Calculated properties

We ran r²SCAN on Ti3V2Si3 [P63/mcm] and found that its energy of formation is -0.80 eV per atom.
We ran the RPA on the bulk modulus (on r2SCAN's orbitals) on Zn3Al2Te6 [R3] and found that its bulk modulus by the RPA is 38.6 GPa.